At the DFT-PBEsol level, Y2MnFeO6 (yttrium manganese iron oxide) (P-6m2, No. 187) (remark: not the ground state) shows a net magnetic moment μ of 0.8 μ_B/atom. At the DFT (LDA) level, Na2HgO2 (I4/mmm) (+2.4% biaxial strain in the (001) plane, other dimensions held) (remark: doubtful) shows a directionally averaged hole effective mass (harmonic mean) of 1.738 m0. At the PBE0@PBE level, Ba3HfZr2O9 (barium hafnium zirconium oxide) (Cmmm, No. 65) shows a computed band-gap energy of 5.8 eV. According to PET-OMat-S (machine-learned potential), CuAl7 intermetallic (C2/m, No. 12) has a mean atomic volume of 16 Å³ per atom. At the MACE-MPA-0 (machine-learned potential) level, Co3PtNi8 intermetallic (C2/m, No. 12) shows a formation energy per atom of 0.0 eV/atom. At the DFT-PBE level, Y2Sc3N5 (yttrium scandium nitride) (C2/m, No. 12) (remark: doubtful: the gap is so narrow that the bands may be crossed or inverted) shows a computed smallest valence-to-conduction band gap at the same k-point of 0.691 eV. According to DFT-PBE, HfWO4 (hafnium tungsten oxide) (P2_1/c, No. 14) ([010] axis strained uniaxially by -1%) has a mean atomic volume of 12 Å³ per atom. At the SCAN level, BiRuTi2O6 (R3) (remark: doubtful: it includes the strain energy of another functional's geometry) shows a formation energy per atom of -2.1 eV/atom. According to r²SCAN+rVV10, WMoO6 (tungsten molybdenum oxide) (P2_1, No. 4) has a directionally averaged hole effective mass (harmonic mean) of 1.673 m0. According to MACE-MPA-0 (machine-learned potential), Ta2VC3 (tantalum vanadium carbide) (P-3m1, No. 164) ([0001] axis strained uniaxially by -1.6%) has a mean atomic volume of 10 Å³ per atom. According to PET-OMAD-S (machine-learned potential), In2GaSb2As (Imm2, No. 44) has a bulk elastic modulus of 45 GPa. According to GFN1-xTB (tight binding), AgCuBr2 (silver copper bromide) (P3m1, No. 156) (remark: without LO-TO splitting) has a top zone-centre optical mode of 188 cm⁻¹.